Calculated properties

Task: estimate the PBEsol result for Mo self-diffusion along the Σ7 (321)[-111] symmetric tilt grain boundary in bcc Mo (remark: the same calculation in r2SCAN missed its lab check).
Answer: v_Mo migration energy, [$\bar{1}$11] direction 1.11 eV, v_Mo migration energy, [1$\bar{4}$5] direction 1.57 eV, Mo self-interstitial E$_m$ ∥ [$\bar{1}$11] 0.55 eV and Mo self-interstitial E$_m$ ∥ [1$\bar{4}$5] 1.91 eV

Task: estimate the PBEsol result for Mo self-diffusion along the coincidence interface of Mo(110) with Ti(0001) (15:14 interface supercell, azimuthal rotation 0.4°, misfit strain of 1.4% and -0.6% taken up by Ti) (remark: the same calculation in r2SCAN missed its lab check; an idealized interface; metastable, as the host can rebuild around the defect).
Answer: v_Mo migration energy, [$\bar{1}$11] direction 1.27 eV and v_Mo migration energy, [1$\bar{1}$2] direction 0.99 eV

Task: estimate the PBEsol result for Mo self-diffusion along the coincidence interface of Mo(001) with TiN(001) (8:9 heterointerface supercell, azimuthal angle 45°, misfit strain of -0.7% and -0.7% accommodated in TiN) (remark: the same calculation in r2SCAN missed its lab check; an idealized interface).
Answer: v_Mo migration energy, [010] direction 1.71 eV, v_Mo migration energy, [$\bar{1}$00] direction 1.71 eV, Mo self-interstitial E$_m$ ∥ [010] 0.70 eV and Mo self-interstitial E$_m$ ∥ [$\bar{1}$00] 0.70 eV